DFT results

Calculations on KMgBO₃ (P2₁3, No. 198) with r²SCAN (on a learned potential's structures, which DFT didn't relax again where its forces were small, with any size correction from that potential's own relaxations) yield a Mg migration energy Em (vacancy mechanism) of 3.46 eV.